hydroxylated α-cristobalite SiO2(101) (4.9 OH/nm², single silanols), etch step (*O)2Si(OH)2 + H2O(g) → (*O)Si(OH)3 + *OH (H2O breaking the Si-O back bond; once the site has reacted with 1 H2O), 1.63 nm² cell; HSE06-D3(BJ)//r2SCAN+rVV10 with a ωB97M-V cluster correction (remark: r2SCAN+rVV10 missed its lab check on barriers; a higher saddle may lie on the way); forward barrier from the adsorbed state: 1.52 eV; transition state energy ETS referenced to the free reactants: 0.80 eV; activation energy of the reverse reaction: 0.96 eV
Si(100)-(2×1) slab fully H-capped at the dimers, one H per dimer atom, etch step (*Si)SiF3 + H2O(g) → *SiH + SiF3(OH)(g) (H2O breaking the last Si-Si back bond; once the site has reacted with 2 HF), 1.18 nm² cell; HSE06-D3(BJ)//r2SCAN+rVV10 (remark: r2SCAN+rVV10 missed its lab check on barriers); activation energy Ea, referenced to the adsorbed state: 1.53 eV; apparent activation barrier relative to the separated reactants: 1.31 eV; Ea,rev (from the adsorbed products): 2.67 eV; overall barrier including desorption (largest rise from any state to a later one): 1.53 eV